Calculated properties

amorphous InGaZnO4, Ga atom (bonded to 4 O at 1.82 to 1.92 Å), defect-free, quenched sample 3
functional: DFT (r2SCAN)
remark: such values missed their lab check; a learned potential made the glass
quadrupole interaction constant C_Q of the ⁷¹Ga nucleus: 24.6 MHz
ηQ: 0.39